P on the Sc site at the coincidence interface between Al$_3$Sc(111) and N-terminated TiN(111), one solute per 0.87 nm² of interface, lattice-matched at 1:4 surface cells with a 0° twist, mismatch strain of -3.4% and -3.4% taken up by TiN | DFT-PBEsol (remark: not checked against measurements; an idealized interface, with no sites tried inside the TiN) | segregation energy at the most stable site, relative to a substitutional site in bulk Al$_3$Sc (negative = favorable segregation): -0.77 eV